Calculated properties

Formula & Symmetry & Case & Functional & Result \\
\hline
B2 CaPd(110) surface & - & 9.8 Å thick film & DFT (PBEsol) & E_surf 0.8 J/m^2 \\
Cu₃AgN₄C₄O₄ & P-1 & - & rev-vdW-DF2 & onset energy of strong light absorption (abs. coeff. 10/μm) 2.687 eV; reflectivity R(λ = 589 nm) 20.81 %; 589 nm refractive index 2.675; imaginary part of the refractive index at 589 nm 0.074; 193 nm refractive index 1.058; imaginary part of the refractive index at 193 nm 0.994 \\